DFT results

1. the gas-phase reaction Y(SH)3 → Y(SH)2 + SH: PBE0-D3(BJ) R(Y-S_LG) in the reactant, LG = leaving group 2.544 Å, summed Wiberg-Mayer bond order to the departing ligand 1.01, relaxed force constant (1/compliance constant) of the scissile bond 155 N/m, Bader charge of the leaving ligand in the reactant -0.67 e, vertical bond dissociation energy, electronic energy only 400 kJ mol⁻¹
2. gas-phase reaction Y(SMe)3 → Y(SMe)2 + SMe: PBE0-D3(BJ) R(Y-S_LG) in the reactant, LG = leaving group 2.531 Å, summed Wiberg-Mayer bond order to the departing ligand 0.99, relaxed force constant (1/compliance constant) of the scissile bond 163 N/m, Bader charge of the leaving ligand in the reactant -0.66 e, vertical bond dissociation energy, electronic energy only 384 kJ mol⁻¹